Simulation summary

Calculations on the (101) surface of TiP2 in Pnma with r2SCAN yield a work function of 4.43 eV.